First-principles data

crystal; case; method; remark; C_Q (e²qQ/h) of ¹⁷O [MHz]
a-GaZnO (Ga:Zn = 1:2); "O atom (bonded to 4 Zn; 3.20 Å from the defect) at interstitial H (charge +1; as a hydroxyl; nearest metals Zn at 2.4 Å, Ga at 2.4 Å, Zn at 2.5 Å, Zn at 2.7 Å and Ga at 2.9 Å)"; HSE06 on r²SCAN geometries; "such values missed their lab check; a learned potential made the glass"; 2.43